Relaxed structures from a DFT study of SiCl adsorbed on Si-terminated tetragonal WSi2(112) precovered with 14.5 Si per nm²

They can include metastable forms and reference structures, such as a clean host or a free molecule. Learned potentials proposed many of the starting structures, and made any amorphous part.

A slab (ClSi79W24), relaxed in rev-vdW-DF2 with the first 48 atoms held:
104
Lattice="12.8777 0 0 -3.2607 9.6582 0 0 0 27.5" pbc="T T F"
Si 3.079 3.092 6
Si 9.518 3.092 6
Si -0.154 6.311 6
Si 6.285 6.311 6
Si 3.051 9.531 6
Si 9.49 9.531 6
Si 5.51 2.3 6.67
Si 11.949 2.3 6.67
Si 2.276 5.519 6.67
Si 8.715 5.519 6.67
Si -0.957 8.739 6.67
Si 5.482 8.739 6.67
W 1.479 1.485 7.322
W 7.918 1.485 7.322
W 4.685 4.705 7.322
W 11.124 4.705 7.322
W 1.451 7.924 7.322
W 7.89 7.924 7.322
Si 3.887 0.671 7.973
Si 10.326 0.671 7.973
Si 0.654 3.89 7.973
Si 7.093 3.89 7.973
Si 3.86 7.109 7.973
Si 10.299 7.109 7.973
Si 3.085 3.098 8.643
Si 9.524 3.098 8.643
Si -0.148 6.317 8.643
Si 6.29 6.317 8.643
Si 3.057 9.537 8.643
Si 9.496 9.537 8.643
W 5.493 2.283 9.294
W 11.932 2.283 9.294
W 2.26 5.503 9.294
W 8.699 5.503 9.294
W -0.973 8.722 9.294
W 5.465 8.722 9.294
Si 1.462 1.468 9.946
Si 7.901 1.468 9.946
Si 4.668 4.688 9.946
Si 11.107 4.688 9.946
Si 1.435 7.907 9.946
Si 7.874 7.907 9.946
Si 3.893 0.676 10.616
Si 10.332 0.676 10.616
Si 0.66 3.896 10.616
Si 7.099 3.896 10.616
Si 3.866 7.115 10.616
Si 10.304 7.115 10.616
W 9.49 9.535 11.242
W 3.081 3.087 11.325
W 9.521 3.085 11.259
W -0.165 6.324 11.287
W 6.281 6.317 11.334
W 3.039 9.518 11.307
Si 5.508 2.259 11.888
Si 11.928 2.286 11.915
Si 2.257 5.492 11.932
Si 8.716 5.508 11.885
Si -1.032 8.745 11.929
Si 5.477 8.709 11.922
Si 7.95 8.004 12.544
Si 1.444 1.455 12.611
Si 4.681 4.698 12.619
Si 7.948 1.466 12.669
Si 11.097 4.695 12.656
Si 1.422 7.93 12.683
W 10.365 0.699 13.246
W 0.647 3.919 13.239
W 7.141 3.871 13.163
W 3.864 0.701 13.287
W 3.841 7.1 13.309
W 10.292 7.115 13.282
Si 9.575 3.131 13.843
Si -0.242 6.28 13.825
Si 6.293 6.206 13.924
Si 3.086 9.516 13.864
Si 2.974 3.064 13.957
Si -0.462 1.833 14.445
Si 5.455 2.62 14.471
Si 8.65 5.531 14.474
Si -0.956 8.69 14.533
Si 5.39 9.035 14.499
Si 1.98 5.865 14.611
Si 8.655 8.658 14.85
Si -0.605 4.076 15.647
Si 3.063 1.261 15.712
Si 7.795 3.32 15.74
Si 4.748 5.946 15.708
Si 9.553 1.483 15.78
Si 10.769 6.036 15.803
Si 5.268 0.431 15.912
Si 7.119 7.17 16.062
Si 3.477 7.906 16.093
Si 3.795 3.75 16.17
Si -0.135 0.554 16.438
Si 1.533 4.567 16.738
Si -0.649 7.746 16.704
Si 5.778 2.532 16.933
Si 8.628 5.374 16.904
Si 5.526 8.956 16.899
Si 1.526 6.854 16.993
Si 11.364 2.331 17.09
Si 1.915 0.172 17.441
Cl 2.316 1.082 19.277

A slab (ClSi79W24), relaxed in rev-vdW-DF2 with the first 48 atoms held:
104
Lattice="12.8777 0 0 -3.2607 9.6582 0 0 0 27.5" pbc="T T F"
Si 3.079 3.092 6
Si 9.518 3.092 6
Si -0.154 6.311 6
Si 6.285 6.311 6
Si 3.051 9.531 6
Si 9.49 9.531 6
Si 5.51 2.3 6.67
Si 11.949 2.3 6.67
Si 2.276 5.519 6.67
Si 8.715 5.519 6.67
Si -0.957 8.739 6.67
Si 5.482 8.739 6.67
W 1.479 1.485 7.322
W 7.918 1.485 7.322
W 4.685 4.705 7.322
W 11.124 4.705 7.322
W 1.451 7.924 7.322
W 7.89 7.924 7.322
Si 3.887 0.671 7.973
Si 10.326 0.671 7.973
Si 0.654 3.89 7.973
Si 7.093 3.89 7.973
Si 3.86 7.109 7.973
Si 10.299 7.109 7.973
Si 3.085 3.098 8.643
Si 9.524 3.098 8.643
Si -0.148 6.317 8.643
Si 6.29 6.317 8.643
Si 3.057 9.537 8.643
Si 9.496 9.537 8.643
W 5.493 2.283 9.294
W 11.932 2.283 9.294
W 2.26 5.503 9.294
W 8.699 5.503 9.294
W -0.973 8.722 9.294
W 5.465 8.722 9.294
Si 1.462 1.468 9.946
Si 7.901 1.468 9.946
Si 4.668 4.688 9.946
Si 11.107 4.688 9.946
Si 1.435 7.907 9.946
Si 7.874 7.907 9.946
Si 3.893 0.676 10.616
Si 10.332 0.676 10.616
Si 0.66 3.896 10.616
Si 7.099 3.896 10.616
Si 3.866 7.115 10.616
Si 10.304 7.115 10.616
W 9.494 9.532 11.243
W 3.075 3.086 11.33
W 9.508 3.091 11.265
W -0.158 6.323 11.284
W 6.286 6.32 11.332
W 3.042 9.514 11.315
Si 5.514 2.249 11.899
Si 11.916 2.283 11.896
Si 2.257 5.5 11.907
Si 8.724 5.511 11.891
Si -1.025 8.743 11.949
Si 5.468 8.719 11.914
Si 7.956 7.992 12.547
Si 1.442 1.456 12.616
Si 4.69 4.713 12.617
Si 7.905 1.46 12.699
Si 11.093 4.689 12.654
Si 1.435 7.932 12.683
W 10.35 0.705 13.216
W 0.628 3.91 13.198
W 7.138 3.886 13.184
W 3.893 0.719 13.286
W 3.854 7.107 13.309
W 10.338 7.097 13.287
Si 9.567 3.12 13.842
Si -0.19 6.228 13.832
Si 6.338 6.255 13.919
Si 2.963 3.162 13.971
Si 3.001 9.482 14.006
Si -0.577 1.902 14.429
Si 5.392 2.665 14.478
Si 8.7 5.509 14.492
Si 2.144 5.664 14.507
Si 5.37 9.056 14.487
Si -0.666 8.513 14.56
Si 8.792 8.791 14.701
Si 2.577 1.375 15.516
Si -0.4 4.23 15.746
Si 4.819 6 15.697
Si 9.695 1.457 15.791
Si 7.749 3.265 15.764
Si 10.689 6.111 15.865
Si 4.755 0.512 15.997
Si 7.231 7.248 16.013
Si 3.58 7.909 16.235
Si 0.451 0.465 16.267
Si 3.765 3.883 16.267
Si 1.687 5.071 16.731
Si 0.339 8.243 16.802
Si 11.753 2.201 16.926
Si 5.639 2.505 16.938
Si 8.551 5.343 16.929
Si 5.666 8.944 16.886
Si -1.902 8.106 17.315
Si 2.064 7.091 17.888
Cl 10.21 7.733 19.227

A slab (ClSi79W24), relaxed in rev-vdW-DF2 with the first 48 atoms held:
104
Lattice="12.8777 0 0 -3.2607 9.6582 0 0 0 27.5" pbc="T T F"
Si 3.079 3.092 6
Si 9.518 3.092 6
Si -0.154 6.311 6
Si 6.285 6.311 6
Si 3.051 9.531 6
Si 9.49 9.531 6
Si 5.51 2.3 6.67
Si 11.949 2.3 6.67
Si 2.276 5.519 6.67
Si 8.715 5.519 6.67
Si -0.957 8.739 6.67
Si 5.482 8.739 6.67
W 1.479 1.485 7.322
W 7.918 1.485 7.322
W 4.685 4.705 7.322
W 11.124 4.705 7.322
W 1.451 7.924 7.322
W 7.89 7.924 7.322
Si 3.887 0.671 7.973
Si 10.326 0.671 7.973
Si 0.654 3.89 7.973
Si 7.093 3.89 7.973
Si 3.86 7.109 7.973
Si 10.299 7.109 7.973
Si 3.085 3.098 8.643
Si 9.524 3.098 8.643
Si -0.148 6.317 8.643
Si 6.29 6.317 8.643
Si 3.057 9.537 8.643
Si 9.496 9.537 8.643
W 5.493 2.283 9.294
W 11.932 2.283 9.294
W 2.26 5.503 9.294
W 8.699 5.503 9.294
W -0.973 8.722 9.294
W 5.465 8.722 9.294
Si 1.462 1.468 9.946
Si 7.901 1.468 9.946
Si 4.668 4.688 9.946
Si 11.107 4.688 9.946
Si 1.435 7.907 9.946
Si 7.874 7.907 9.946
Si 3.893 0.676 10.616
Si 10.332 0.676 10.616
Si 0.66 3.896 10.616
Si 7.099 3.896 10.616
Si 3.866 7.115 10.616
Si 10.304 7.115 10.616
W 9.484 9.53 11.227
W 3.086 3.095 11.332
W 9.512 3.077 11.255
W -0.153 6.324 11.294
W 3.048 9.51 11.33
W 6.272 6.319 11.366
Si 5.504 2.265 11.897
Si 11.919 2.265 11.903
Si 2.251 5.507 11.932
Si 8.712 5.509 11.883
Si -1.026 8.744 11.932
Si 5.471 8.701 11.953
Si 1.431 1.456 12.58
Si 4.689 4.725 12.628
Si 11.114 4.673 12.615
Si 7.957 7.989 12.559
Si 7.965 1.485 12.654
Si 1.411 7.94 12.665
W 0.648 3.892 13.173
W 7.149 3.878 13.193
W 10.336 7.085 13.212
W 3.858 0.711 13.273
W 10.362 0.688 13.255
W 3.781 7.125 13.421
Si 9.587 3.121 13.825
Si -0.195 6.234 13.864
Si 3.074 9.652 13.883
Si 2.973 3.067 13.96
Si 6.353 6.211 14.031
Si -0.508 1.858 14.454
Si 5.431 2.616 14.493
Si 8.77 5.472 14.47
Si 2.138 5.487 14.616
Si -0.918 8.58 14.561
Si 5.394 9.007 14.58
Si 8.936 8.747 14.706
Si 2.619 1.282 15.591
Si -0.435 4.101 15.627
Si 4.719 5.95 15.704
Si 9.767 1.487 15.784
Si 7.79 3.271 15.778
Si 10.798 6.005 15.78
Si 2.563 8.086 15.757
Si 4.849 0.581 15.997
Si 7.5 7.261 15.983
Si 3.742 3.822 16.221
Si 0.463 0.522 16.311
Si 0.685 6.904 16.387
Si 1.523 4.771 16.928
Si 8.693 5.317 16.932
Si -1.304 8.047 16.936
Si 6.052 8.962 16.896
Si 11.735 2.242 16.991
Si 5.705 2.559 16.976
Si 4.224 7.626 17.287
Cl 3.706 7.082 19.227
